Calculated properties

Pt$_7$Ni (No. 225) by HSE (remark: doubtful) => bulk modulus K 279 GPa
In5Ga3Se7S (P3m1) by rev-vdW-DF2 => m$_h$* (harmonic average over directions) 0.250 mₑ
In3GaN4 (R-3m) by optB88-vdW => theoretical smallest direct gap 0.461 eV
Co$_3$Ir$_2$Si$_5$ (No. 12), -0.8% [100] uniaxial strain by r²SCAN => theoretical band gap 0.0 eV